A15 Fe in Pm-3n by DFT (r2SCAN) => states at the Fermi level per eV per atom of its element (Fe 3d) 0.73
monoclinic Na₄AuPu₃S₈ in C2/m by DFT (r2SCAN) => states at the Fermi level per eV per atom of its element (Au 5d) 0.59, states at the Fermi level per eV per atom of its element (Pu 6d) 0.070, states at the Fermi level per eV per atom of its element (Pu 5f) 1.03, states at the Fermi level per eV per atom of its element (S 3p) 0.20
orthorhombic La₃CuAg₃ in Imm2 by DFT (r2SCAN) => states at the Fermi level per eV per atom of its element (La 5d) 1.21, states at the Fermi level per eV per atom of its element (La 4f) 0.11, states at the Fermi level per eV per atom of its element (Cu 3d) 0.067, states at the Fermi level per eV per atom of its element (Ag 4d) 0.038
tetragonal ZrPd₂Bi in P4/mmm by DFT (r2SCAN) => states at the Fermi level per eV per atom of its element (Zr 4d) 0.61, states at the Fermi level per eV per atom of its element (Pd 4d) 0.14, states at the Fermi level per eV per atom of its element (Bi 6s) 0.029, states at the Fermi level per eV per atom of its element (Bi 6p) 0.29
tetragonal Dy₅Au₂Sb in I4/mcm by DFT (r2SCAN) => states at the Fermi level per eV per atom of its element (Dy 5d) 0.88, states at the Fermi level per eV per atom of its element (Au 5d) 0.076, states at the Fermi level per eV per atom of its element (Sb 5s) 0.017, states at the Fermi level per eV per atom of its element (Sb 5p) 0.16
tetragonal NbV₂Ga in P4/mmm by DFT (r2SCAN) => states at the Fermi level per eV per atom of its element (Nb 4d) 0.37, states at the Fermi level per eV per atom of its element (V 3d) 0.28, states at the Fermi level per eV per atom of its element (Ga 4s) 0.002, states at the Fermi level per eV per atom of its element (Ga 4p) 0.030
tetragonal NbPt₆Zn in P4/mmm by DFT (r2SCAN) => states at the Fermi level per eV per atom of its element (Nb 4d) 0.34, states at the Fermi level per eV per atom of its element (Pt 5d) 0.54, states at the Fermi level per eV per atom of its element (Zn 3d) 0.004
orthorhombic Ba₂Pd₅P₄ in Fmmm by DFT (r2SCAN) => states at the Fermi level per eV per atom of its element (Ba 5d) 0.26, states at the Fermi level per eV per atom of its element (Pd 4d) 0.26, states at the Fermi level per eV per atom of its element (P 3p) 0.51
Sr3Ca in Pm-3m by DFT (r2SCAN) => states at the Fermi level per eV per atom of its element (Sr 4d) 0.65, states at the Fermi level per eV per atom of its element (Ca 3d) 0.42
MoNiAs in Pnma by DFT (r2SCAN) => states at the Fermi level per eV per atom of its element (Mo 4d) 0.98, states at the Fermi level per eV per atom of its element (Ni 3d) 0.37, states at the Fermi level per eV per atom of its element (As 4s) 0.018, states at the Fermi level per eV per atom of its element (As 4p) 0.095
orthorhombic IrPt₅ in Cmmm by DFT (r2SCAN) => states at the Fermi level per eV per atom of its element (Ir 5d) 2.17, states at the Fermi level per eV per atom of its element (Pt 5d) 1.44
FeB-type EuCu by DFT (r2SCAN) => states at the Fermi level per eV per atom of its element (Eu 5d) 0.64, states at the Fermi level per eV per atom of its element (Eu 4f) 0.27, states at the Fermi level per eV per atom of its element (Cu 3d) 0.054